Simulation summary

Calculations on Ga1 Ge1 K1 Te3 (Cmcm) with r²SCAN+rVV10 yield a DOS(E_F) (with SOC) of 0.02 per eV per atom.